DFT results

At the r2SCAN+rVV10 level, Ba3Au2 (R-3) shows an elongation of the equilibrium crystal habit of 1.04, an equilibrium morphology flatness of 1, a largest {hkl} Wulff area fraction of 29 %, a weighted surface energy γ̄ (Wulff shape) of 0.535 J/m^2, an energy of formation of a 5 nm nanocrystal of -0.476 eV atom⁻¹ and a sphericity of the equilibrium crystal shape of 0.97.
According to DFT-r2SCAN, In₂Ti₅N₃ (R3̄m) has an elongation of the equilibrium crystal habit of 1.25, an equilibrium morphology flatness of 1, a largest {hkl} Wulff area fraction of 31 %, a weighted surface energy γ̄ (Wulff shape) of 1.674 J/m^2, an energy of formation of a 5 nm nanocrystal of -1.170 eV atom⁻¹ and a sphericity of the equilibrium crystal shape of 0.93.
According to r2SCAN+rVV10, SmCr₄Al₈ (I4/mmm) has an elongation of the equilibrium crystal habit of 1, an equilibrium morphology flatness of 1, a largest {hkl} Wulff area fraction of 27 %, a weighted surface energy γ̄ (Wulff shape) of 1.80 J/m^2, an energy of formation of a 5 nm nanocrystal of -0.074 eV atom⁻¹ and a sphericity of the equilibrium crystal shape of 0.97.
At the r2SCAN+rVV10 level, SrAu₅In (I4̄m2) shows an elongation of the equilibrium crystal habit of 1.03, an equilibrium morphology flatness of 1, a largest {hkl} Wulff area fraction of 21 %, a weighted surface energy γ̄ (Wulff shape) of 1.057 J/m^2, an energy of formation of a 5 nm nanocrystal of -0.306 eV atom⁻¹ and a sphericity of the equilibrium crystal shape of 0.97.
At the r2SCAN+rVV10 level, rock-salt HfN (Fm3̄m) shows an elongation of the equilibrium crystal habit of 1, an equilibrium morphology flatness of 1, a largest {hkl} Wulff area fraction of 61 %, a weighted surface energy γ̄ (Wulff shape) of 2.132 J/m^2, an energy of formation of a 5 nm nanocrystal of -1.763 eV atom⁻¹ and a sphericity of the equilibrium crystal shape of 0.89.
At the DFT-r2SCAN level, Sc₂BC₂ (I4/mmm) shows an elongation of the equilibrium crystal habit of 1.51, an equilibrium morphology flatness of 1, a largest {hkl} Wulff area fraction of 71 %, a weighted surface energy γ̄ (Wulff shape) of 1.50 J/m^2, an energy of formation of a 5 nm nanocrystal of -0.541 eV atom⁻¹ and a sphericity of the equilibrium crystal shape of 0.82.
According to DFT-r2SCAN, Hf₃GeO₈ (I4̄2m) has an elongation of the equilibrium crystal habit of 1, an equilibrium morphology flatness of 1.12, a largest {hkl} Wulff area fraction of 40 %, a weighted surface energy γ̄ (Wulff shape) of 1.58 J/m^2, an energy of formation of a 5 nm nanocrystal of -3.189 eV atom⁻¹ and a sphericity of the equilibrium crystal shape of 0.95.
According to DFT-r2SCAN, ZrGe₂O₆ (P3̄1m) has an elongation of the equilibrium crystal habit of 1, an equilibrium morphology flatness of 1.09, a largest {hkl} Wulff area fraction of 68 %, a weighted surface energy γ̄ (Wulff shape) of 1.30 J/m^2, an energy of formation of a 5 nm nanocrystal of -2.330 eV atom⁻¹ and a sphericity of the equilibrium crystal shape of 0.94.
According to r2SCAN+rVV10, Gd₇Ni₂Te₂ (Imm2) has an elongation of the equilibrium crystal habit of 1.19, an equilibrium morphology flatness of 1.03, a largest {hkl} Wulff area fraction of 36 %, a weighted surface energy γ̄ (Wulff shape) of 1.00 J/m^2, an energy of formation of a 5 nm nanocrystal of -0.496 eV atom⁻¹ and a sphericity of the equilibrium crystal shape of 0.939.
At the DFT-r2SCAN level, Fe₂Ni₃ (C2/m) shows an elongation of the equilibrium crystal habit of 1.02, an equilibrium morphology flatness of 1.009, a weighted surface energy γ̄ (Wulff shape) of 2.32 J/m^2, an energy of formation of a 5 nm nanocrystal of 0.131 eV atom⁻¹ and a sphericity of the equilibrium crystal shape of 0.94.
According to r2SCAN+rVV10, Sc8HfN6 (R-3) has an elongation of the equilibrium crystal habit of 1, an equilibrium morphology flatness of 1.133, a weighted surface energy γ̄ (Wulff shape) of 1.64 J/m^2 and an energy of formation of a 5 nm nanocrystal of -1.591 eV atom⁻¹.
At the DFT-r2SCAN level, TaMoN (P4/nmm) shows an elongation of the equilibrium crystal habit of 1, an equilibrium morphology flatness of 1.74, a largest {hkl} Wulff area fraction of 46.5 %, a weighted surface energy γ̄ (Wulff shape) of 2.10 J/m^2, an energy of formation of a 5 nm nanocrystal of -0.649 eV atom⁻¹ and a sphericity of the equilibrium crystal shape of 0.82.
According to r2SCAN+rVV10, LiBaGe₂ (Pnma) has an elongation of the equilibrium crystal habit of 1.14, an equilibrium morphology flatness of 1.432, a largest {hkl} Wulff area fraction of 34 %, a weighted surface energy γ̄ (Wulff shape) of 0.70 J/m^2, an energy of formation of a 5 nm nanocrystal of -0.485 eV atom⁻¹ and a sphericity of the equilibrium crystal shape of 0.91.
According to DFT-r2SCAN, Sc₂Ni₂Si (Immm) has an elongation of the equilibrium crystal habit of 1.03, an equilibrium morphology flatness of 1.257, a largest {hkl} Wulff area fraction of 45 %, a weighted surface energy γ̄ (Wulff shape) of 1.64 J/m^2, an energy of formation of a 5 nm nanocrystal of -0.516 eV atom⁻¹ and a sphericity of the equilibrium crystal shape of 0.94.
At the DFT-r2SCAN level, Li₂TaO₃ (Immm) shows an elongation of the equilibrium crystal habit of 1.31, an equilibrium morphology flatness of 1.04, a largest {hkl} Wulff area fraction of 32 %, a weighted surface energy γ̄ (Wulff shape) of 1.087 J/m^2, an energy of formation of a 5 nm nanocrystal of -2.486 eV atom⁻¹ and a sphericity of the equilibrium crystal shape of 0.89.
According to r2SCAN+rVV10, Ba₃Rh₄Ge₁₆ (I4/mmm) has an elongation of the equilibrium crystal habit of 1, an equilibrium morphology flatness of 1.12, a largest {hkl} Wulff area fraction of 21 %, a weighted surface energy γ̄ (Wulff shape) of 0.98 J/m^2, an energy of formation of a 5 nm nanocrystal of -0.271 eV atom⁻¹ and a sphericity of the equilibrium crystal shape of 0.96.
At the r2SCAN+rVV10 level, Sc₃InN₂ (P6₃/mmc) shows an elongation of the equilibrium crystal habit of 1.27, an equilibrium morphology flatness of 1, a largest {hkl} Wulff area fraction of 41 %, a weighted surface energy γ̄ (Wulff shape) of 1.72 J/m^2, an energy of formation of a 5 nm nanocrystal of -1.482 eV atom⁻¹ and a sphericity of the equilibrium crystal shape of 0.93.
At the DFT-r2SCAN level, Ti3Co5 (Cmmm) shows an elongation of the equilibrium crystal habit of 1, an equilibrium morphology flatness of 1.01, a weighted surface energy γ̄ (Wulff shape) of 2.428 J/m^2, an energy of formation of a 5 nm nanocrystal of -0.038 eV atom⁻¹ and a sphericity of the equilibrium crystal shape of 0.95.
According to r2SCAN+rVV10, Ca₂RuO₄ (Pbca) has an elongation of the equilibrium crystal habit of 1.02, an equilibrium morphology flatness of 1.1, a largest {hkl} Wulff area fraction of 35 %, a weighted surface energy γ̄ (Wulff shape) of 1.303 J/m^2 and an energy of formation of a 5 nm nanocrystal of -2.294 eV atom⁻¹.
At the r2SCAN+rVV10 level, Zr₃SiO₈ (I4̄2m) shows an elongation of the equilibrium crystal habit of 1, an equilibrium morphology flatness of 1.082, a largest {hkl} Wulff area fraction of 30 %, a weighted surface energy γ̄ (Wulff shape) of 1.77 J/m^2, an energy of formation of a 5 nm nanocrystal of -3.455 eV atom⁻¹ and a sphericity of the equilibrium crystal shape of 0.96.
At the r2SCAN+rVV10 level, Hg₈Bi (P1̄) shows an elongation of the equilibrium crystal habit of 1.06, an equilibrium morphology flatness of 1.05, a largest {hkl} Wulff area fraction of 22 %, a weighted surface energy γ̄ (Wulff shape) of 0.457 J/m^2 and an energy of formation of a 5 nm nanocrystal of 0.123 eV atom⁻¹.
According to r2SCAN+rVV10, Hg4ZnTeSe4 (I-4m2) has an elongation of the equilibrium crystal habit of 1, an equilibrium morphology flatness of 1.37, a largest {hkl} Wulff area fraction of 44 %, a weighted surface energy γ̄ (Wulff shape) of 0.295 J/m^2, an energy of formation of a 5 nm nanocrystal of -0.243 eV atom⁻¹ and a sphericity of the equilibrium crystal shape of 0.90.
At the r2SCAN+rVV10 level, Hg₄CdTeSe₄ (I4̄m2) shows an elongation of the equilibrium crystal habit of 1, an equilibrium morphology flatness of 1.373, a largest {hkl} Wulff area fraction of 42 %, a weighted surface energy γ̄ (Wulff shape) of 0.30 J/m^2, an energy of formation of a 5 nm nanocrystal of -0.232 eV atom⁻¹ and a sphericity of the equilibrium crystal shape of 0.90.
At the r2SCAN+rVV10 level, Cd3ZnS4 (P-43m) shows an elongation of the equilibrium crystal habit of 1, an equilibrium morphology flatness of 1, a largest {hkl} Wulff area fraction of 98.1 %, a weighted surface energy γ̄ (Wulff shape) of 0.61 J/m^2, an energy of formation of a 5 nm nanocrystal of -0.709 eV atom⁻¹ and a sphericity of the equilibrium crystal shape of 0.91.
According to DFT-r2SCAN, L10 FePt (P4/mmm) has an elongation of the equilibrium crystal habit of 1.02, an equilibrium morphology flatness of 1, a weighted surface energy γ̄ (Wulff shape) of 1.963 J/m^2, an energy of formation of a 5 nm nanocrystal of -0.118 eV atom⁻¹ and a sphericity of the equilibrium crystal shape of 0.92.
At the r2SCAN+rVV10 level, Ba₂CuO₄ (I4/mmm) shows an elongation of the equilibrium crystal habit of 1, an equilibrium morphology flatness of 1.62, a largest {hkl} Wulff area fraction of 40 %, a weighted surface energy γ̄ (Wulff shape) of 0.795 J/m^2, an energy of formation of a 5 nm nanocrystal of -1.913 eV atom⁻¹ and a sphericity of the equilibrium crystal shape of 0.88.
At the r2SCAN+rVV10 level, chalcopyrite MgSiAs₂ shows an elongation of the equilibrium crystal habit of 1, an equilibrium morphology flatness of 1.04, a largest {hkl} Wulff area fraction of 56 %, a weighted surface energy γ̄ (Wulff shape) of 0.88 J/m^2, an energy of formation of a 5 nm nanocrystal of -0.242 eV atom⁻¹ and a sphericity of the equilibrium crystal shape of 0.922.
According to r2SCAN+rVV10, Bi₂O₂Te (I4/mmm) has an elongation of the equilibrium crystal habit of 1, an equilibrium morphology flatness of 1.07, a largest {hkl} Wulff area fraction of 30 %, a weighted surface energy γ̄ (Wulff shape) of 0.611 J/m^2, an energy of formation of a 5 nm nanocrystal of -0.923 eV atom⁻¹ and a sphericity of the equilibrium crystal shape of 0.97.
According to DFT-r2SCAN, Zr₄NiP (P4/mcc) has an elongation of the equilibrium crystal habit of 1, an equilibrium morphology flatness of 1.04, a largest {hkl} Wulff area fraction of 45.1 %, a weighted surface energy γ̄ (Wulff shape) of 1.81 J/m^2, an energy of formation of a 5 nm nanocrystal of -0.439 eV atom⁻¹ and a sphericity of the equilibrium crystal shape of 0.97.
According to DFT-r2SCAN, Zr4CN3 (R-3m) has an elongation of the equilibrium crystal habit of 1, an equilibrium morphology flatness of 1, a largest {hkl} Wulff area fraction of 95.6 %, a weighted surface energy γ̄ (Wulff shape) of 1.63 J/m^2, an energy of formation of a 5 nm nanocrystal of -1.545 eV atom⁻¹ and a sphericity of the equilibrium crystal shape of 0.81.
According to DFT-r2SCAN, Sc₆Se₂S₃ (C2/m) has an elongation of the equilibrium crystal habit of 1.01, an equilibrium morphology flatness of 1.006, a largest {hkl} Wulff area fraction of 67 %, a weighted surface energy γ̄ (Wulff shape) of 0.63 J/m^2, an energy of formation of a 5 nm nanocrystal of -1.683 eV atom⁻¹ and a sphericity of the equilibrium crystal shape of 0.81.
At the DFT-r2SCAN level, Nb6Si5 (Ibam) shows an elongation of the equilibrium crystal habit of 1.04, an equilibrium morphology flatness of 1.08, a largest {hkl} Wulff area fraction of 19 %, a weighted surface energy γ̄ (Wulff shape) of 2.129 J/m^2, an energy of formation of a 5 nm nanocrystal of -0.372 eV atom⁻¹ and a sphericity of the equilibrium crystal shape of 0.97.